DFT results

non-crystalline Ga-Zn oxide of metal composition Ga:Zn = 5:1, O atom (bonded to 2 Ga and 1 Zn at 1.82 to 2.26 Å), defect-free, quenched sample 5
functional: r²SCAN with semicore states
remark: such values missed their lab check; a learned potential made the glass; the sign means little, as η is near 1
C_Q (e²qQ/h) of ¹⁷O: 3.09 MHz

amorphous In-Ga-Zn-O (In:Ga:Zn = 5:1:6), O atom (bonded to 2 In, 1 Ga and 1 Zn; 3.04 Å from the defect) at interstitial H (charge -1; as H on metal; nearest metals In at 1.9 Å, In at 2.1 Å, Zn at 2.7 Å, Zn at 2.9 Å and In at 3.1 Å)
functional: HSE06 on r²SCAN geometries
remark: such values missed their lab check; a learned potential made the glass; usually not the lowest form at this charge
C_Q (e²qQ/h) of ¹⁷O: -2.35 MHz

amorphous In-Ga-Zn oxide (In:Ga:Zn = 4:1:1), O atom (bonded to 3 In and 1 Ga; 3.18 Å from the defect) at an O vacancy holding one H (charge +1; as H on metal; the missing O was bonded to 3 In; nearest metals In at 2.1 Å, In at 2.2 Å, In at 2.9 Å, In at 3.7 Å and In at 3.7 Å)
functional: DFT (r2SCAN)
remark: such values missed their lab check; a learned potential made the glass
C_Q (e²qQ/h) of ¹⁷O: -3.09 MHz
asymmetry parameter η of the electric field gradient tensor: 0.77

non-crystalline In-Zn oxide of metal composition In:Zn = 2:1, O atom (bonded to 3 In and 1 Zn; 3.97 Å from the defect) at interstitial H (charge -1; as H on metal; nearest metals In at 1.9 Å, In at 1.9 Å, In at 2.5 Å, In at 3.1 Å and In at 3.4 Å)
functional: LAK on r²SCAN geometries
remark: such values missed their lab check; a learned potential made the glass; the structure isn't a minimum in HSE06; usually not the lowest form at this charge; includes a lasting rearrangement of the glass
C_Q (e²qQ/h) of ¹⁷O: -2.33 MHz

amorphous Ga-Zn oxide (Ga:Zn = 1:1), O atom (bonded to 3 Ga; 3.50 Å from the defect) at interstitial H (charge -1; as a hydroxyl; nearest metals Ga at 2.5 Å, Ga at 2.6 Å, Zn at 2.6 Å, Zn at 2.9 Å and Zn at 3.4 Å)
functional: HSE06 on r²SCAN geometries
remark: such values missed their lab check; a learned potential made the glass; metals trap two of the electrons; includes a lasting rearrangement of the glass
C_Q (e²qQ/h) of ¹⁷O: 6.23 MHz

amorphous In-Ga-Zn-O (In:Ga:Zn = 1:1:4), O atom (bonded to 2 In, 1 Ga and 1 Zn; 3.98 Å from the defect) at interstitial H (charge -1; as H on metal; nearest metals Zn at 1.9 Å, In at 1.9 Å, Zn at 2.2 Å, Zn at 2.5 Å and Zn at 3.2 Å)
functional: LAK on r²SCAN geometries
remark: such values missed their lab check; a learned potential made the glass; usually not the lowest form at this charge; includes a lasting rearrangement of the glass
C_Q (e²qQ/h) of ¹⁷O: -2.36 MHz

amorphous In-Ga-Zn-O (In:Ga:Zn = 2:3:1), O atom (bonded to 3 In; to 3 In and 1 Zn without the defect; 2.33 Å from the defect) at an O vacancy (charge +2; the missing O was bonded to 4 In; nearest metals In at 2.0 Å, In at 2.3 Å, In at 2.3 Å, In at 2.4 Å and Ga at 3.8 Å)
functional: HSE06 on r²SCAN geometries
remark: such values missed their lab check; a learned potential made the glass; includes a lasting rearrangement of the glass
C_Q (e²qQ/h) of ¹⁷O: 5.26 MHz

non-crystalline Ga-Zn oxide of metal composition Ga:Zn = 1:2, O atom (bonded to 2 Ga and 1 Zn; 3.79 Å from the defect) at interstitial H (charge +1; as a hydroxyl; nearest metals Zn at 2.3 Å, Zn at 2.4 Å, Ga at 2.6 Å, Zn at 2.7 Å and Zn at 3.1 Å)
functional: HSE06 on r²SCAN geometries
remark: such values missed their lab check; a learned potential made the glass; includes a lasting rearrangement of the glass
C_Q (e²qQ/h) of ¹⁷O: 3.99 MHz

amorphous In-Ga-Zn-O (In:Ga:Zn = 3:2:1), O atom (bonded to 2 In and 1 Ga; 3.22 Å from the defect) at an O vacancy holding two H (charge +2; as one H on metal and a hydroxyl; the missing O was bonded to 2 In, 1 Ga and 1 Zn; nearest metals Zn at 1.8 Å, Ga at 1.9 Å, In at 2.8 Å, In at 2.8 Å and In at 3.2 Å)
functional: LAK on r²SCAN geometries
remark: such values missed their lab check; a learned potential made the glass
C_Q (e²qQ/h) of ¹⁷O: 4.54 MHz

amorphous In-Ga-Zn-O (In:Ga:Zn = 10:1:1), O atom (bonded to 2 In and 1 Ga; 3.47 Å from the defect) at interstitial H (charge -1; as a hydroxyl; nearest metals Ga at 2.5 Å, In at 2.7 Å, In at 2.9 Å, In at 2.9 Å and In at 2.9 Å)
functional: HSE06 on r²SCAN geometries
remark: such values missed their lab check; a learned potential made the glass; metals trap two of the electrons, and in HSE06 such forms are almost never as stable as charge +1
C_Q (e²qQ/h) of ¹⁷O: 3.99 MHz

amorphous In-Ga-Zn-O (In:Ga:Zn = 1:2:1), O atom (bonded to 2 Ga and 2 Zn; 3.30 Å from the defect) at an O vacancy (charge 0; the missing O was bonded to 2 Ga and 1 Zn; nearest metals Zn at 1.6 Å, Ga at 1.7 Å, Ga at 2.3 Å, Ga at 2.8 Å and Zn at 3.7 Å)
functional: DFT (r2SCAN)
remark: such values missed their lab check; a learned potential made the glass
C_Q (e²qQ/h) of ¹⁷O: 3.42 MHz
asymmetry parameter η of the electric field gradient tensor: 0.58

non-crystalline In-Zn oxide of metal composition In:Zn = 5:1, O atom (bonded to 4 In; 2.81 Å from the defect) at interstitial H (charge +1; as a hydroxyl; nearest metals Zn at 2.5 Å, Zn at 2.5 Å, In at 2.7 Å, In at 2.7 Å and In at 2.8 Å)
functional: DFT (r2SCAN)
remark: such values missed their lab check; a learned potential made the glass
C_Q (e²qQ/h) of ¹⁷O: 3.04 MHz
asymmetry parameter η of the electric field gradient tensor: 0.54

non-crystalline In-Zn oxide of metal composition In:Zn = 1:2, O atom (neighbours Zn at 1.91 Å (which has 4 O), Zn at 1.92 Å (4 O), Zn at 1.92 Å (4 O), Zn at 2.10 Å (4 O); 2.66 Å from the defect) at an O vacancy with one H 2.9 Å away (charge -1; as H on metal; the missing O was bonded to 4 Zn; the metals nearest to the vacant site are Zn at 1.5 Å, Zn at 1.6 Å, Zn at 1.8 Å, Zn at 2.3 Å and Zn at 3.2 Å)
functional: HSE06 on r²SCAN geometries
remark: such values missed their lab check; a learned potential made the glass; it may ionize in a larger cell; metals trap two of the electrons, and in HSE06 such forms are almost never as stable as charge +1; the sign means little, as η is near 1
C_Q (e²qQ/h) of ¹⁷O: 2.18 MHz
asymmetry parameter η of the electric field gradient tensor: 0.87

amorphous In-Ga-Zn-O (In:Ga:Zn = 5:1:3), O atom (bonded to 1 In, 1 Ga and 1 Zn at 1.87 to 2.07 Å), defect-free, quenched sample 5
functional: r²SCAN with semicore states
remark: such values missed their lab check; a learned potential made the glass
C_Q (e²qQ/h) of ¹⁷O: 5.18 MHz

amorphous In-Ga-Zn-O (In:Ga:Zn = 1:3:2), O atom (bonded to 1 In, 1 Ga and 2 Zn at 1.86 to 2.24 Å), defect-free, quenched sample 6
functional: r²SCAN with semicore states
remark: such values missed their lab check; a learned potential made the glass
C_Q (e²qQ/h) of ¹⁷O: 2.28 MHz

non-crystalline In-Zn oxide of metal composition In:Zn = 1:5, O atom (bonded to 4 Zn; 2.82 Å from the defect) at an O vacancy (charge 0; the missing O was bonded to 4 Zn; nearest metals Zn at 1.7 Å, Zn at 1.8 Å, Zn at 1.9 Å, Zn at 2.1 Å and Zn at 3.2 Å)
functional: HSE06 on r²SCAN geometries
remark: such values missed their lab check; a learned potential made the glass; it may ionize in a larger cell; the sign means little, as η is near 1
C_Q (e²qQ/h) of ¹⁷O: 2.24 MHz

non-crystalline In-Ga oxide of metal composition In:Ga = 1:5, O atom (bonded to 2 In and 2 Ga at 1.83 to 2.27 Å), defect-free, quenched sample 5
functional: r²SCAN with semicore states
remark: such values missed their lab check; a learned potential made the glass
C_Q (e²qQ/h) of ¹⁷O: -2.90 MHz

a-In$_2$O$_3$, O atom (bonded to 3 In; 3.49 Å from the defect) at interstitial H (charge -1; as H on metal; nearest metals In at 1.9 Å, In at 2.8 Å, In at 2.8 Å, In at 3.1 Å and In at 3.5 Å)
functional: LAK on r²SCAN geometries
remark: such values missed their lab check; a learned potential made the glass; usually not the lowest form at this charge
C_Q (e²qQ/h) of ¹⁷O: 4.98 MHz

amorphous In-Ga-Zn-O (In:Ga:Zn = 3:1:1), O atom (bonded to 3 In and 1 Zn; 2.57 Å from the defect) at an O vacancy holding one H (charge -1; as H on metal; the missing O was bonded to 2 In and 2 Zn; nearest metals Zn at 1.8 Å, Zn at 1.9 Å, In at 2.1 Å, In at 2.6 Å and Zn at 3.7 Å)
functional: HSE06 on r²SCAN geometries
remark: such values missed their lab check; a learned potential made the glass; it may ionize in a larger cell; metals trap two of the electrons, and in HSE06 such forms are almost never as stable as charge +1
C_Q (e²qQ/h) of ¹⁷O: 2.24 MHz

a-InGaZnO$_4$, O atom (bonded to 2 Ga and 1 Zn; 3.84 Å from the defect) at an O vacancy with one H 3.5 Å away (charge -1; as H on metal; the missing O was bonded to 3 In and 1 Ga; the metals nearest to the vacant site are In at 1.6 Å, In at 1.8 Å, In at 2.2 Å, Zn at 3.5 Å and Ga at 3.6 Å)
functional: DFT (r2SCAN)
remark: such values missed their lab check; a learned potential made the glass; metals trap two of the electrons, and in HSE06 such forms are almost never as stable as charge +1
C_Q (e²qQ/h) of ¹⁷O: 6.02 MHz
asymmetry parameter η of the electric field gradient tensor: 0.03

non-crystalline Ga-Zn oxide of metal composition Ga:Zn = 2:1, O atom (bonded to 3 Ga; 2.37 Å from the defect) at interstitial H (charge -1; as H on metal; nearest metals Ga at 1.5 Å, Ga at 2.5 Å, Ga at 2.8 Å, Ga at 3.0 Å and Ga at 3.1 Å)
functional: LAK on r²SCAN geometries
remark: such values missed their lab check; a learned potential made the glass; usually not the lowest form at this charge
C_Q (e²qQ/h) of ¹⁷O: 5.27 MHz

amorphous In-Ga-Zn-O (In:Ga:Zn = 2:1:1), O atom (bonded to 3 In and 1 Zn; 2.71 Å from the defect) at an O vacancy with one H 2.3 Å away (charge -1; as H on metal; the missing O was bonded to 1 In, 1 Ga and 1 Zn; the metals nearest to the vacant site are Ga at 1.6 Å, In at 1.8 Å, Zn at 2.6 Å, Zn at 2.9 Å and Ga at 3.4 Å)
functional: LAK on r²SCAN geometries
remark: such values missed their lab check; a learned potential made the glass; metals trap two of the electrons, and in HSE06 such forms are almost never as stable as charge +1
C_Q (e²qQ/h) of ¹⁷O: 1.09 MHz

amorphous In-Ga oxide (In:Ga = 1:2), O atom (bonded to 3 Ga; 3.28 Å from the defect) at an O vacancy with one H 3.4 Å away (charge +1; as H on metal; the missing O was bonded to 1 In and 3 Ga; the metals nearest to the vacant site are Ga at 1.8 Å, Ga at 2.0 Å, Ga at 2.2 Å, In at 2.7 Å and Ga at 3.3 Å)
functional: HSE06 on r²SCAN geometries
remark: such values missed their lab check; a learned potential made the glass
C_Q (e²qQ/h) of ¹⁷O: 5.42 MHz

non-crystalline In-Ga oxide of metal composition In:Ga = 2:1, O atom (bonded to 3 Ga; 3.50 Å from the defect) at interstitial H (charge +1; as a hydroxyl; nearest metals In at 2.4 Å, In at 2.4 Å, In at 3.0 Å, Ga at 3.1 Å and Ga at 3.1 Å)
functional: HSE06 on r²SCAN geometries
remark: such values missed their lab check; a learned potential made the glass
C_Q (e²qQ/h) of ¹⁷O: 7.21 MHz